Calculated properties

When the band of the antisymmetric C-H stretch of CH2 bonded to two C (mixed with the symmetric C-H stretch of CH3 bonded to C; one mode per cell) at the reacting site after the step O-H* + Ru(EtCp)2 → O-Ru(EtCp)* + EtCpH on hydroxylated α-Al2O3(0001), with 15.3 bridging OH per nm² (1.4 nm² cell) is calculated with PBEsol (remark: such values missed their lab check in r2SCAN+rVV10; the product may have lower forms), the harmonic frequency is 2938 cm^-1.

When the band of the O-H stretch of hydrogen-bonded OH bonded to Si (one mode per cell) at the reacting site before the step O-H* + O-MoO2Cl* → (O)2MoO2* + HCl (earlier: MoO2Cl2 binds at O-H and loses Cl as HCl) on Si(100)-(2×1) with 0.5 ML OH and 0.5 ML H (one of each on every dimer, OH all on one side of the row) (1.2 nm² per periodic cell) is calculated with PBEsol (remark: another conformer than in r2SCAN+rVV10), the harmonic frequency is 3246 cm^-1.